| Compound | Symmetry | Case | Functional | Lowest zone-center optical phonon frequency (negative if imaginary) [cm^-1] |
|---|---|---|---|---|
| rock-salt PbTe | Fm-3m | +1.5% uniaxial strain along [001] | PBE | -25.48 |
| Ag$_{3}$BrCl$_{2}$ | I4/mmm, #139 | - | PET-OMAD-S (machine-learned potential) | 20.94 |
| α-AlH$_{3}$ | - | - | PET-MAD-S 1.6+D3(BJ) (machine-learned potential) | 310.9 |
| NiAgCu2 | P4mm | - | SevenNet-0 (machine-learned potential) | 89.43 |